* Pb₄S₂SeTe (Pmm2), at 2 GPa: DFT-LDA (remark: doubtful: the gap is so narrow that the bands may be crossed or inverted) calculated lowest direct band-gap energy E_dir 0.374 eV
* GaN, -2% strain applied along the [0001] axis: HSE06@PBE calculated lowest direct band-gap energy E_dir 3.263 eV [experimental value: unstrained GaN (wurtzite, P63mc): band gap = 3.4 eV (at Γ)]
* HgCdS2 (Cm), on the lattice of HgZnS2: GGA-PBE calculated lowest direct band-gap energy E_dir 0.423 eV
* Sr₂PdO₃ (Immm), +3.6% (001) biaxial strain, out-of-plane dimension fixed: r²SCAN calculated lowest direct band-gap energy E_dir 0.524 eV
* Sc₅AlN₆ (P3m1), same cell size and shape as Ga₅AlN₆: HSE06+D3(BJ)-ATM calculated lowest direct band-gap energy E_dir 4.112 eV
* YSc₂N₃ (C2/c): r²SCAN calculated lowest direct band-gap energy E_dir 1.093 eV
* Ga3P2As (P3m1), at 8 GPa: GW (G₀W₀@PBE) calculated lowest direct band-gap energy E_dir 2.211 eV
* In₂SeS (P3m1): HSE06@PBE calculated lowest direct band-gap energy E_dir 1.094 eV